Calculated properties

formula; symmetry; method; atomic volume [A^3/atom]
Co4MnS8; C2/m; DFT (r2SCAN); 15.6
monoclinic NaN3; -; DFT (r2SCAN); 14.0
Li2CuRhF8; Cmmm; r²SCAN+U; 11.0
Tl2BaWF8; P-1; r²SCAN+U; 18.9